Calculated properties

Calculations on the band of the C-H stretch of CH bonded to two C and Ru (5 modes per cell) at the reacting site after the step Si-H* + RuCp2 → Si-Ru(C5H5)* + CpH on H–Si(100)(2×1) with one Si–H bond per dimer atom (cell covering 1.2 square nanometres) with PBEsol (remark: not checked against measurements; the product may have lower forms; rough, from few k-points) yield an IR intensity per cell summed over both in-plane directions of 65 km/mol.